Calculated properties

[ωB97M-V//r2SCAN+rVV10] methylated a-SiO2 slab modeling SiOCH, bearing 2.8 Si-CH3 groups and 1.4 OH groups per nm², reaction HexSH → C6H13S* + H* (by S-H scission, opening one of the surface's Si-O bonds; HexSH = hexanethiol), lateral cell area: 1.45 nm² (remark: r2SCAN+rVV10 missed its lab check on barriers; one patch of a glass that a learned potential made; the slab may have a lower form): activation barrier relative to the adsorbed state = 2.03 eV, ΔE‡ relative to the separated reactants = 1.11 eV
[HSE06-D3(BJ)//r2SCAN+rVV10] (100) silicon with a 2×1 dimer reconstruction and every dimer atom singly Cl-terminated, etch step (*Si)2(*SiCl)Si• + SF6(g) → (*Si)2(*SiCl)SiF + SF5(g) (the dangling bond taking F from SF6), periodic slab with a lateral area of 1.18 nm² (remark: this method missed its lab check on barriers; semilocal DFT tends to lower or remove radicals' barriers): Ea (from the adsorbed state) = 0.62 eV, saddle-point energy relative to the separated-reactant asymptote = 0.39 eV, reverse activation energy relative to the adsorbed products = 1.94 eV, overall activation energy (maximum energy rise from any state to any later state, desorption included) = 0.62 eV